DFT results

Task: estimate the G₀W₀@r2SCAN result for lithium niobite (NbLiO₂) (start: r²SCAN).
Answer: minimum direct G0W0 band gap (r2SCAN starting point) 2.46 eV and r2SCAN-based G0W0 direct–fundamental gap difference 0.00 eV

Q: What does r2SCAN with the coupling to phonons give for orthorhombic RuTcY [Cmcm]?
A: The Sommerfeld constant from r2SCAN with any spin-orbit coupling correction included is 7.23 mJ/(mol K²).

Q: What does DFT-r2SCAN give for a rhombohedral LuGdO₃(011̄2) slab [R3c]?
A: The γ_surf is 1.22 J/m².

Q: What does DFT-r2SCAN give for an orthorhombic PtMgGe(210) slab [Pnma]?
A: The γ_surf is 0.90 J/m².

Task: estimate the DFT-HSE06 result for orthorhombic YB₃O₆ [Pbcn].
Answer: calculated band gap Eg 7.08 eV

Q: What does r2SCAN+U give for trigonal NiBr₂O₆ [P3]?
A: The atomic volume is 14.0 Å³ per atom.

Task: estimate the r2SCAN, harmonic result for Li5Al4 [P-3m1].
Answer: min ω_opt(Γ) (r2SCAN, < 0 if imaginary) 119 1/cm, r2SCAN frequency of the highest-lying Γ phonon before the LO-TO correction 393 1/cm, ω_min at cell-doubling q-points (r2SCAN, negative if imaginary) 74 1/cm, phonon ω_min (r2SCAN, negative if imaginary, else 0) 0 1/cm, highest r2SCAN phonon frequency 401 1/cm and r²SCAN mean phonon frequency 271 1/cm

Task: estimate the r2SCAN+rVV10 result for a cubic Bi₃Sr₄(100) slab [I4̄3d].
Answer: γ_surf 0.68 J/m²

Q: What does DFT-r2SCAN give for cubic Ga₂AuLi [Fm3̄m]?
A: The density is 9.06 g cm⁻³, the signed distance to the hull of all other phases (positive above) is 99 meV/atom, the cohesive energy is 2.96 eV atom⁻¹ and the Fermi-level density of states is 0.23 per eV per atom.

Q: What does HSE06+D3 give for orthorhombic Be₃BrCl₅ [Pna2₁]?
A: The calculated band gap Eg is 7.42 eV.

Task: estimate the r2SCAN with the gap of HSE06, with independent particles result for tetragonal SnFeAg₂S₄ [I4̄].
Answer: thin-film extinction coefficient (k) at λ = 193 nm 1.23 and optical constant n of the film at a wavelength of 193 nm 2.52

Task: estimate the DFT-r2SCAN result for hexagonal W₂N₃ [P6₃/mmc].
Answer: magnetic moment per atom 0.00 μB/atom

Q: What does DFT-r2SCAN give for monoclinic LuOSe [C2/m] (temperature: 300)?
A: The κph ∥ c (300 K, BTE, r2SCAN) is 7.53 W/m-K and the lattice thermal conductivity enhancement on isotopic purification at 300 K (r2SCAN) is 2.2 %.

Task: estimate the DFT-r2SCAN result for a tetragonal MoPbO₄(301) slab [I4₁/amd].
Answer: γ_surf 0.27 J/m²

Q: What does DD-r2SCANH with spin-orbit coupling give for rhombohedral ordered MgSe₀.₅S₀.₅ [R3̄m]?
A: The calculated band gap Eg is 3.55 eV.

Q: What does a learned potential, harmonic, on a structure that the potential relaxed and DFT didn't give for orthorhombic WO₃ [Pnma]?
A: The lowest Γ-point optical phonon frequency from a machine-learned potential (negative if imaginary) is -26 1/cm, the MLIP highest zone-center phonon frequency without the non-analytical correction is 1085 1/cm, the lowest vibrational wavenumber among modes that double the unit cell (machine-learned force field, negative when imaginary) is -26 1/cm, the MLIP minimum phonon frequency ω_min (negative if imaginary, otherwise 0) is -26 1/cm and the phonon ω_max (MLIP) is 1085 1/cm.

Task: estimate the DFT-r2SCAN result for tetragonal Ag₄Pd₅Sm [P4/mmm].
Answer: density 10.91 g cm⁻³, signed distance to the hull of all other phases (positive above) 12 meV/atom and Fermi-level density of states 0.28 per eV per atom

Q: What does DFT-r2SCAN give for hexagonal Ho₂SrTe₃ [P6₃/mmc] (remark: 4f moments left out)?
A: The magnetic moment per atom is 0.00 μB/atom.

Q: What does AMSET without the carriers' screening of phonons (r2SCAN's bands fitted to HSE06's, with spin-orbit coupling) give for tetragonal GaAsSe₄ [I4̄] (temperature: 900, bands: hse06, carriers: electrons, doping: 19)?
A: The thermoelectric power from AMSET for 10¹⁹ electrons/cm³ at 900 K is -358 μV/K, the maximum n-type power factor at 900 K (AMSET) is 4.7 μW/(cm K²), the n-type PF_max at 900 K (AMSET, best axis) is 5.5 μW/(cm K²), the AMSET peak σS² along the most favourable axis divided by σS² along the least favourable axis at equal n-type doping and 900 K is 1.3 and the ZT at optimal n-type doping (T = 900 K, assumed κL) is 0.35.

Task: estimate the DFT-r2SCAN result for monoclinic Be₂B₂O₅ [Cm].
Answer: ε∞ (r2SCAN) 2.86

Task: estimate the DFT-HSE06 result for tetragonal Ga₄SiS₄ [I4̄].
Answer: formation energy from the elements -0.63 eV atom⁻¹

Q: What does DFT-r2SCAN give for monoclinic TiRa₂O₄ [P2₁/c]?
A: The formation energy from the elements is -3.19 eV atom⁻¹.

Task: estimate the DFT-r2SCAN result for Ca2Mg6SnN6 [R-3].
Answer: formation energy from the elements -0.71 eV atom⁻¹

Task: estimate the r2SCAN+rVV10 result for cubic Nb₃Bi₂Te₅ [I4̄3m] (temperature: 300).
Answer: κph ∥ c (300 K, BTE, r2SCAN) 7.04 W/m-K

Task: estimate the r2SCAN+rVV10 result for SnSb4 [R-3m].
Answer: density 6.98 g cm⁻³, signed distance to the hull of all other phases (positive above) 39 meV/atom, cohesive energy 2.90 eV atom⁻¹ and Fermi-level density of states 0.48 per eV per atom

Q: What does r2SCAN+U give for orthorhombic TiCu₂O₄ [Imma]?
A: The maximum on-site magnetic moment is 0.69 μB, the magnetization is 0.00 T and the ferromagnetic stabilization energy relative to the lowest competing magnetic order is -26 meV per magnetic atom.

Q: What does r2SCAN+rVV10, for the best-conducting or the mean polarisation give for CaY3Te3I2 [P3m1] (remark: above a zero of ε1 at 2.00 eV that is too damped to count)?
A: The first plasmon energy Ep (best-conducting or mean polarisation) is 15.65 eV.

Q: What does DFT-HSE06 give for triclinic AlSc₃La₄O₁₂ [P1̄]?
A: The calculated direct band gap is 5.90 eV and the calculated energy gap including spin-orbit interaction is 5.89 eV.

Q: What does DFT-HSE06 give for tetragonal AlGaHgSiAs₄ [I4̄]?
A: The calculated band gap Eg is 1.51 eV.

Q: What does DFT-r2SCAN give for orthorhombic CuGe₂P₃ [Imm2]?
A: The G is 58 GPa and the Young's modulus is 143 GPa.

Q: What does r2SCANh give for delafossite CuPrO₂ (remark: 4f levels left out)?
A: The calculated direct band gap is 3.55 eV.

Task: estimate the DFT-HSE06 result for tetragonal Th₂MnSrN₅ [I4/mcm].
Answer: calculated direct band gap 0.29 eV